We ran r2SCAN on a (11-20) slab of Ti$_2$Ta$_2$Ru$_3$Cu (R3m) (t$_{film}$ = 6.6 Å) and found that its D(E) averaged from about 0.2 eV below to about 0.2 eV above E$_F$ is 0.805 states/eV per atom.
When a freestanding sheet of zirconium monochloride (P-3m1) (3L) is calculated with LDA, the D(E) averaged from about 0.2 eV below to about 0.2 eV above E$_F$ is 0.563 states/eV per atom.
When a (11-20) slab of Hf$_4$AuSnN$_2$ (P-6m2) (t$_{film}$ = 6.5 Å) is calculated with r2SCAN, the D(E) averaged from about 0.2 eV below to about 0.2 eV above E$_F$ is 0.530 states/eV per atom.
We ran HSEsol on YGe (Pnma) and found that its D(E) averaged from about 0.2 eV below to about 0.2 eV above E$_F$ is 0.365 states/eV per atom.
When Sc4Ir2Rh (R-3m) is calculated with PBEsol, the D(E) averaged from about 0.2 eV below to about 0.2 eV above E$_F$ is 0.551 states/eV per atom.
We ran PBEsol on a (001) slab of TiVGe (Pnma) (t$_{film}$ = 8.0 Å) and found that its D(E) averaged from about 0.2 eV below to about 0.2 eV above E$_F$ is 1.053 states/eV per atom.
We ran HSE06 on a (0001) slab of Ag$_3$Zn$_3$In (P6$_3$/m) (t$_{film}$ = 7.0 Å) (remark: doubtful) and found that its D(E) averaged from about 0.2 eV below to about 0.2 eV above E$_F$ is 0.280 states/eV per atom.
When a (100) slab of SrRhZn (P4/nmm) (t$_{film}$ = 9.0 Å) is calculated with HSE06 (remark: doubtful), the D(E) averaged from about 0.2 eV below to about 0.2 eV above E$_F$ is 0.247 states/eV per atom.
We ran PBEsol on a (100) slab of Y$_2$Cu$_2$Ga (C2/c) (t$_{film}$ = 9.1 Å) and found that its D(E) averaged from about 0.2 eV below to about 0.2 eV above E$_F$ is 0.887 states/eV per atom.
When D019 Ni$_3$Sn is calculated with vdW-DF3-opt2, the D(E) averaged from about 0.2 eV below to about 0.2 eV above E$_F$ is 0.579 states/eV per atom.
When a (110) slab of MgScHfFe (P4mm) (t$_{film}$ = 8.6 Å) is calculated with mTASK, the D(E) averaged from about 0.2 eV below to about 0.2 eV above E$_F$ is 0.550 states/eV per atom.
When the (110) surface of CrFe5Al4 (P4/mmm) (8.0 Å film) is calculated with PBEsol (remark: doubtful), the D(E) averaged from about 0.2 eV below to about 0.2 eV above E$_F$ is 0.931 states/eV per atom, the spin polarization near E$_F$ is -48.36 % and the largest atomic spin magnetic moment is 2.023 μ_B.
When a (110) slab of LaYRuCu (F-43m) (t$_{film}$ = 4.9 Å) is calculated with r2SCAN, the D(E) averaged from about 0.2 eV below to about 0.2 eV above E$_F$ is 0.673 states/eV per atom.
When Co$_3$PdNi (R3m) is calculated with PBEsol, the D(E) averaged from about 0.2 eV below to about 0.2 eV above E$_F$ is 1.138 states/eV per atom, the spin polarization near E$_F$ is -70.64 % and the largest atomic spin magnetic moment is 1.801 μ_B.
We ran PBEsol on a (001) slab of Co$_2$PtNi$_8$ (C2/m) (t$_{film}$ = 10.7 Å) and found that its D(E) averaged from about 0.2 eV below to about 0.2 eV above E$_F$ is 1.287 states/eV per atom, its spin polarization near E$_F$ is -73.24 % and its largest atomic spin magnetic moment is 1.994 μ_B.
We ran HSE06 on a (001) slab of NbPtSi (Pnma) (t$_{film}$ = 3.7 Å) and found that its D(E) averaged from about 0.2 eV below to about 0.2 eV above E$_F$ is 0.465 states/eV per atom.